With r2SCAN+SOC, we obtain for neutral iridium on the tungsten site (Ir(W)) in IrWO₄ (space group #109) (24-atom cell) a density of states within about 0.4 eV of the Fermi level of 0.378 states/eV per atom.
Calculations on Al₃CuRu (space group #107) with PBE (remark: doubtful) yield a density of states within about 0.4 eV of the Fermi level of 0.297 states/eV per atom.
Calculations on a copper atom occupying a magnesium lattice site (Cu(Mg)) in Al₂IrMg (space group #225) (1 in 8) with PBE yield a density of states within about 0.4 eV of the Fermi level of 0.275 states/eV per atom.
Calculations on Cl substituting for N (site 1 of 2) in HfZr2CN2 (space group Imm2) (25% Cl) with revTPSS yield a density of states within about 0.4 eV of the Fermi level of 0.286 states/eV per atom.